Task: estimate the HSE06 result for the Ti interstitial near the SiO₂/Si(001) interface (model 2) (1.0 Å into the Si from interface 1, bonded to 3 O + 1 Si at charge +2, bonded to 3 O + 1 Si at charge -1) (remark: one site in one model; one charge is only metastable; not converged with the cell's size).
Answer: ε(+2/+1) − E_VBM, Si -0.88 eV, CTL (+2/+1) depth below the Si CBM 2.01 eV, trap energy E_T − E_V for the +2/+1 transition, with respect to the a-SiO₂ valence band 2.88 eV and trap level (+2/+1) below E_C of a-SiO₂ 4.59 eV

Task: estimate the HSE06 result for an O vacancy near the interface of HfO2/SiO2 on Si(001) (model 2) (a-HfO₂ region, 3.1 Å from interface 3 (second interface of SiO₂ with HfO₂), 3-fold coordinated to Hf) (remark: one site in one model; not converged with the cell's size; this method missed its lab check).
Answer: ε(+1/0) − E_VBM, Si 1.08 eV, CTL (+1/0) depth below the Si CBM 0.04 eV, trap energy E_T − E_V for the +1/0 transition, with respect to the a-HfO₂ valence band 4.05 eV, trap level (+1/0) below E_C of a-HfO₂ 1.50 eV, trap energy E_T − E_V for the +1/0 transition, with respect to the a-SiO₂ valence band 4.67 eV and trap level (+1/0) below E_C of a-SiO₂ 2.80 eV

Q: What does TASK give for the Si-Si + 2H complex at a regular bond near the Si₄O₅N₂/Si(001) interface (z = 0.1 Å into amorphous Si₄O₅N₂, with z = 0 at interface 2) (remark: one site in one model; a metastable level in HSE06; the passivant doesn't stay bonded at the defect; the defect moves or rebonds away from this site; includes a wider rearrangement of the stack; the same calculation in HSE06 missed its lab check)?
A: The ε(+2/+1) − E_VBM, Si is 0.21 eV.